DFT results

Within DD-r2SCAN, the complex formed by a substitutional Mg impurity at the Hf site and a substitutional Ti impurity at the Hf site (Mg_Hf–Ti_Hf) in m-hafnium oxide (spin state with total moment 0 μB for defect charge 0 and 1 μB for defect charge -1, metastable form of the defect at charge -1) (remark: one charge is never the lowest (negative U); the host also self-traps holes; such values missed their lab check) is found to have a vertical emission energy for radiative hole capture at charge state -1 of 2.88 eV and an E_opt (vertical), hole photoionization to the valence band from charge 0 of 5.21 eV.